Computed values

compound, method, calculated energy band gap [eV]
spinel CdLu₂Se₄, hybrid DFT (HSE06), 1.51